Calculated properties

[DFT-PBEsol] vacancy-ordered double perovskite Cs₂PbCl₆(110) surface (space group Fm-3m, cubic), 7.7 Å thick layer: ionization energy = 7.3 eV
[DFT-PBEsol] InGa₅P₃As₃ (space group Pm, monoclinic): unit-cell edge length a = 6.892 angstrom, unit cell dimension b = 3.974 angstrom, cell length c = 9.734 angstrom
[rigid-ion Morse (force field)] SrBaZr₂O₆ (space group P4/mmm, tetragonal): cell volume per atom = 15 A^3/atom
[DFT-PBE] SrPtAs(11-20) surface (space group P6₃/mmc, hexagonal), 10.7 Å thick layer: WF = 3.7 eV
[DFT (r2SCAN)] Cs₄SnGeCl₁₂ (space group R-3m, rhombohedral) (remark: doubtful): harmonic mean of the directional hole effective masses = 2.545 mₑ
[DFT-PBE] HfZrO₄(001) surface (space group P2₁/c, monoclinic), 10.8 Å thick layer: electron affinity χ = 3.0 eV
[DFT-PBEsol] LaCu₂Si₂(100) surface (space group I4/mmm, tetragonal), 4.2 Å thick layer: N(E) within ~0.2 eV of EF = 0.413 states/eV per atom
[SevenNet-l3i5 (machine-learned potential)] AlBAs₂(11-20) surface (space group R3m, rhombohedral), 3.7 Å thick layer: γ_surf = 0.4 J m-2
[HSE06@PBE] InGaSe2 (space group Pm): theoretical E_gap = 1.1 eV
[rev-vdW-DF2] beta-H₂NiO₂, O-site N, 16.7% N doping, +0.75% biaxial strain in the (0001) plane: net spin magnetic moment per cell = 5 μ_B, highest spin moment of any atom = 1.317 μ_B
[AM05] LaNiBN (space group P4/nmm, tetragonal), neutral B-on-Ni antisite defect, 32-atom simulation cell, with respect to the elemental phases (remark: doubtful: it includes the strain energy of another functional's geometry): E_f = 1.4 eV
[SCAN] NaCuZn₂H₆ (space group Fm-3m, cubic): bulk modulus B0 = 68 GPa
[DFT-PBE] TiCoNiAl (space group P4mm), (110) surface, 6.2 Å film (remark: doubtful: it includes the strain energy of another functional's geometry): γ_surf = 1.7 J m-2
[PW91] NbO2 (space group I41/a), (110) surface, 10.3 Å film (remark: doubtful: it includes the strain energy of another functional's geometry): γ_surf = 0.9 J m-2
[HSEsol] 4H-Ge(0001) surface, hydrogen-terminated film, 20.0 Å thick: theoretical E_gap = 0.6 eV
[DFT (LDA)] Ba₄Zr₃SnO₁₂ (space group P4/mmm, tetragonal), neutral vacant Zr site (site 1 of 2), 40-atom simulation cell, with respect to the elemental phases (remark: doubtful: it includes the strain energy of another functional's geometry): E_f = 17.4 eV